Computed values

formula, case, theory, thin-film resistivity at 295 K and 5 nm thickness [micro-ohm cm], thin-film resistivity at 295 K and 10 nm thickness [micro-ohm cm], thin-film resistivity at 295 K and 20 nm thickness [micro-ohm cm], thin-film resistivity at 295 K and 50 nm thickness [micro-ohm cm]
face-centered cubic Li, "Fuchs–Sondheimer p = 0, no grain-boundary scattering, averaged over orientations", PBEsol + a Boltzmann size-effect model, 19.1, 14.5, 12.0, 10.6